Calculated properties

Within GAM, rhombohedral ordered Mg₀.₆Zn₀.₄O in R3̄m ((0001)-plane biaxial strain: -1.6%) is found to have an elastic strain energy of 6.202 meV per atom and a mean in-plane stress (negative in compression) of -5.798 GPa. Within r2SCAN, rhombohedral magnesium cyanamide in R3̄m (uniaxial [112̄0] strain of -1.6%) is found to have an elastic strain energy of 1.368 meV per atom and a uniaxial tensile stress (negative in compression) of -2.254 GPa.